otherwise H-covered Si(110), gain peak (mostly the Si-H stretch of SiH bonded to three Si) in the infrared difference spectrum (after less before, reacting groups only, field normal to the surface, 20 cm-1 line width) of the step SiH2Cl2(g) → SiHCl2* + H* (at two bonded surface atoms (bare Si and bare Si)), 1.3 nm² cell by r2SCAN+rVV10 (remark: the product may have lower forms) → ω_harm 2165 cm⁻¹
a-SiO2 (4.1 OH/nm²), band of the antisymmetric C-H stretch of CH3 bonded to N (mixed with the antisymmetric C-H stretch of CH3 bonded to Si; the higher in wavenumber of 2 such; 2 modes per cell) at the reacting site after the step O-H* + SiMe3(NMe2) → O-SiMe2(NMe2)* + CH4, supercell cross-section 1.5 nm² by r2SCAN+rVV10 (remark: such values missed their lab check in r2SCAN+rVV10; one small patch, and a learned potential made the glass; noisy force constants; the product may have lower forms) → intensity-weighted average harmonic wavenumber 3114 cm⁻¹, anharmonic wavenumber ν̃_anh (Morse approximation) 2985 cm⁻¹, vibrational wavenumber in the harmonic approximation with hydrogen exchanged for deuterium 2308 cm⁻¹